Calculated properties

DFT (PBEsol) run on tetragonal YZr2Rh [P4mm, tetragonal] finished: formation energy = -0.36 eV/atom